Calculated properties

At the transition-state theory on HSE06-D3(BJ)//r²SCAN+rVV10 level, the reaction SiMe3(NMe2) → SiMe3* + NMe2* (with further changes of bonds; SiMe3(NMe2) = (dimethylamino)trimethylsilane) on m-HfO<sub>2</sub>(-111) with surface hydroxyls present as bridging OH (2.3 nm⁻²) and terminal OH (2.3 nm⁻²) (1.31 nm² cell, gas at 10 Pa) (remark: r2SCAN+rVV10 missed its lab check on sticking probabilities; a lower path may exist; with estimated vibrations) shows a log10 of the first-order rate constant for reaction of the adsorbed species, in s⁻¹, at 250 °C of 0.7.